At the transition-state theory on optB88-vdW//r²SCAN+rVV10 level, the reaction Hf(NMe2)4 → Hf(NMe2)3* + NMe2* (Hf(NMe2)4 = tetrakis(dimethylamido)hafnium) at a full inhibitor layer of butyltrihydroxysilane (bound by Si(nBu)(OH)3 → SiC4H11O3* + ½ H2; 5.4 per nm²) on clean W(110) (1.48 nm² cell, gas at 10 Pa) (remark: not checked against measurements; a surface atom is drawn up, over an unknown barrier; from a constrained structure, not a true saddle; its electronic state is in doubt; the final products' energy is unknown; with estimated vibrations) shows a log10 of the net rate per site in s⁻¹, ignoring competing reactions (150 °C) of -151.0, a log10 of the net rate per site in s⁻¹, ignoring competing reactions (250 °C) of -123.5 and a log10 of the net rate per site in s⁻¹, ignoring competing reactions (350 °C) of -104.8.
According to transition-state theory on optB88-vdW//r²SCAN+rVV10, the reaction Ru(PhEt)(Et-chd) → Ru(PhEt)* + Et-chd (Ru(PhEt)(Et-chd) = (1-ethyl-1,4-cyclohexadiene)(ethylbenzene)ruthenium) on pristine amorphous HfO2 (1.19 nm² cell, gas at 10 Pa) (remark: r2SCAN+rVV10 missed its lab check on sticking probabilities; a lower path may exist; crowded by its periodic images; one patch of a glass that a learned potential made) has a log10 of the net rate per site in s⁻¹, ignoring competing reactions (150 °C) of -2.1, a log10 of the net rate per site in s⁻¹, ignoring competing reactions (250 °C) of 1.1, a log10 of the net rate per site in s⁻¹, ignoring competing reactions (350 °C) of 1.9 and a log10 of the net rate per site in s⁻¹, ignoring competing reactions (450 °C) of 1.8.
At the transition-state theory on ωB97M-V//r²SCAN+rVV10 level, the reaction [C6H5N]H* + Ru(EtCp)2 → [C6H5N]Ru(EtCp)* + EtCpH (Ru(EtCp)2 = bis(ethylcyclopentadienyl)ruthenium) at a full inhibitor layer of aniline (bound by aniline → C6H6N* + H*; 1.4 per nm²) on dried amorphous SiO2, with strained, exposed Si and 1.4 free OH per nm² (1.45 nm² cell, gas at 10 Pa) (remark: not checked against measurements; one patch of a glass that a learned potential made; the slab has a lower form; with estimated vibrations) shows a log10 of the net rate per site in s⁻¹, ignoring competing reactions (150 °C) of -30.3, a log10 of the net rate per site in s⁻¹, ignoring competing reactions (250 °C) of -25.1 and a log10 of the net rate per site in s⁻¹, ignoring competing reactions (350 °C) of -21.6.
According to transition-state theory on optB88-vdW//r²SCAN+rVV10, the reaction C4H11O3Si* + H2 → Si(nBu)(OH)3 + H* at a full inhibitor layer of butyltrihydroxysilane (bound by Si(nBu)(OH)3 + NH2* → SiC4H11O3* + NH3; 3.4 per nm²) on amorphous Si3N4 with 4.3 NH2 and 4.3 NH per nm² (1.16 nm² cell, gas at 10 Pa) (remark: r2SCAN+rVV10 missed its lab check on layers' densities and losses; its edge-sharing tetrahedra may be unusually reactive; one patch of a glass that a learned potential made; the slab has a lower form) has a log10 of the net rate per site in s⁻¹, ignoring competing reactions (150 °C) of -32.1, a log10 of the net rate per site in s⁻¹, ignoring competing reactions (250 °C) of -25.5, a log10 of the net rate per site in s⁻¹, ignoring competing reactions (350 °C) of -21.1 and a log10 of the net rate per site in s⁻¹, ignoring competing reactions (450 °C) of -17.8.
According to transition-state theory on rev-vdW-DF2//r²SCAN+rVV10, the reaction Mo(CO)6 → Mo(CO)5* + CO* at a full inhibitor layer of CF3COOH (bound by CF3COOH → C2O2F3* + ½ H2; 5.6 per nm²), less one molecule per cell, on bare TiN(100) surface (1.78 nm² cell, gas at 10 Pa) (remark: not checked against measurements; from a constrained structure, not a true saddle; the product can fall back, so it assumes a further step that takes 1 s; with estimated vibrations) has a log10 of the net rate per site in s⁻¹, ignoring competing reactions (150 °C) of -24.4, a log10 of the net rate per site in s⁻¹, ignoring competing reactions (250 °C) of -22.8 and a log10 of the net rate per site in s⁻¹, ignoring competing reactions (350 °C) of -21.7.
According to transition-state theory on r²SCAN+rVV10, the reaction O-H* + Mo(cht)(CO)3 → O-Mo(CO)3(cht·H)* (Mo(cht)(CO)3 = tricarbonyl(cycloheptatriene)molybdenum) on hydroxylated m-ZrO2(-111) with 4.5 bridging OH/nm² (1.33 nm² cell, gas at 10 Pa) (remark: this method missed its lab check on sticking probabilities; a lower, reacted state exists; includes a rearrangement of the surface; the product can fall back, so it assumes a further step that takes 1 s) has a log10 of the net rate per site in s⁻¹, ignoring competing reactions (150 °C) of -7.1, a log10 of the net rate per site in s⁻¹, ignoring competing reactions (250 °C) of -8.6, a log10 of the net rate per site in s⁻¹, ignoring competing reactions (350 °C) of -9.6 and a log10 of the net rate per site in s⁻¹, ignoring competing reactions (450 °C) of -10.3.
At the transition-state theory on r²SCAN+rVV10 level, the reaction Ru(acac)2(CO)2 → Ru(acac)2(CO)* + CO* (Ru(acac)2(CO)2 = bis(acetylacetonato)dicarbonylruthenium) at a full inhibitor layer of acetic acid (bound by AcOH → C2H3O2* + ½ H2; 7.6 per nm²) on clean Ru(0001) (1.57 nm² cell, gas at 10 Pa) (remark: not checked against measurements; from a constrained structure, not a true saddle; its electronic state is in doubt; the final products' energy is unknown; the inhibitors move aside, over an unknown barrier; with estimated vibrations) shows a log10 of the net rate per site in s⁻¹, ignoring competing reactions (150 °C) of -69.3, a log10 of the net rate per site in s⁻¹, ignoring competing reactions (250 °C) of -56.8 and a log10 of the net rate per site in s⁻¹, ignoring competing reactions (350 °C) of -48.2.
According to transition-state theory on rev-vdW-DF2//r²SCAN+rVV10, the reaction MoF6 → MoF4* + F* + F* at a full inhibitor layer of bis(dimethylamino)dimethylsilane (bound by SiMe2(NMe2)2 → SiC6H17N2* + ½ H2; 2.0 per nm²) on bare Mo(110) (1.54 nm² cell, gas at 10 Pa) (remark: not checked against measurements; an upper limit; its electronic state is in doubt; the adsorbed precursor is ionized, so this holds only at about one per cell; the inhibitors move aside, over an unknown barrier; with estimated vibrations) has a log10 of the net rate per site in s⁻¹, ignoring competing reactions (250 °C) of 4.2, a log10 of the net rate per site in s⁻¹, ignoring competing reactions (400 °C) of 4.1 and a log10 of the net rate per site in s⁻¹, ignoring competing reactions (550 °C) of 4.1.
At the transition-state theory on rev-vdW-DF2//r²SCAN+rVV10 level, the reaction [C4H9S]* + Cu(hfac)2 → hfac* + [C4H9S]Cu(hfac) (Cu(hfac)2 = bis(hexafluoroacetylacetonato)copper) at a full inhibitor layer of butanethiol (bound by BuSH → C4H9S* + ½ H2; 6.1 per nm²), less one molecule per cell, on clean Cu(111) (1.48 nm² cell, gas at 10 Pa) (remark: not checked against measurements; a surface atom is drawn up, over an unknown barrier; from a constrained structure, not a true saddle; the adsorbed precursor is ionized, so this holds only at about one per cell; the separated products may be too high; with estimated vibrations) shows a log10 of the net rate per site in s⁻¹, ignoring competing reactions (150 °C) of -18.4, a log10 of the net rate per site in s⁻¹, ignoring competing reactions (250 °C) of -15.1 and a log10 of the net rate per site in s⁻¹, ignoring competing reactions (350 °C) of -12.8.
At the transition-state theory on optB88-vdW//r²SCAN+rVV10 level, the reaction Si-H* + Ru(dmbd)(CO)3 → Si-Ru(CO)3(dmbd·H)* (Ru(dmbd)(CO)3 = tricarbonyl(2,3-dimethylbutadiene)ruthenium) on H-terminated 4H-SiC(0001) (one H per surface Si atom) (0.98 nm² cell, gas at 10 Pa) (remark: r2SCAN+rVV10 missed its lab check on sticking probabilities; on the hexagonally stacked one of this polytype's two terraces; the product can fall back, so it assumes a further step that takes 1 s; with estimated vibrations) shows a log10 of the net rate per site in s⁻¹, ignoring competing reactions (150 °C) of -26.1, a log10 of the net rate per site in s⁻¹, ignoring competing reactions (250 °C) of -23.6, a log10 of the net rate per site in s⁻¹, ignoring competing reactions (350 °C) of -21.9 and a log10 of the net rate per site in s⁻¹, ignoring competing reactions (450 °C) of -20.7.
At the transition-state theory on rev-vdW-DF2//r²SCAN+rVV10 level, the reaction [C6H6N]* + HfCl4 → Cl* + [C6H6N]HfCl3 at a full inhibitor layer of aniline (bound by aniline → C6H6N* + H*; 2.7 per nm²), less one molecule per cell, on bare amorphous Al2O3 (1.11 nm² cell, gas at 10 Pa) (remark: not checked against measurements; from a constrained structure, not a true saddle; one patch of a glass that a learned potential made; the products lie above the transition state; with estimated vibrations) shows a log10 of the net rate per site in s⁻¹, ignoring competing reactions (150 °C) of -6.5, a log10 of the net rate per site in s⁻¹, ignoring competing reactions (250 °C) of -2.9 and a log10 of the net rate per site in s⁻¹, ignoring competing reactions (350 °C) of -2.2.